crystal; theory; remark; result
single-layer SnSe on a Ta₂Se electrode; r²SCAN+rVV10 with HSE06 band edges; this method failed a lab check: a barrier's change between two contacts, against spectra; "n-type Schottky barrier 0.622 eV; p-type Schottky barrier 0.923 eV"
monoclinic TaAs₂(201̄) on top of tetragonal Sr₂ZnN₂(110); r²SCAN+rVV10; this method failed a lab check: work of separation; interface separation energy 1.10 J/m^2
PtSn₄ in contact with AlN(0001); DFT-r2SCAN; -; γ_int 1.82 J/m^2
cubic BaF₂(110) on top of tetragonal TiAl(001); r²SCAN+rVV10; this method missed its lab check; out-of-plane static dielectric constant of the film 7.54